Computed values

tetragonal ordered Cs0.5Rb0.5LaThTiO6 (No. 99); r2SCAN; computed band gap E_g 1.95 eV